Calculated properties

Task: estimate the DFT (PBEsol) result for Cu2ZnPbSe3Te (Cm).
Answer: Pb-site bond length averaged over the 4 nearest neighbours 2.780 angstrom

Task: estimate the hybrid DFT (HSE06) result for CdPbHg4Se2Te4 (C2).
Answer: Pb-site bond length averaged over the 4 nearest neighbours 3.165 angstrom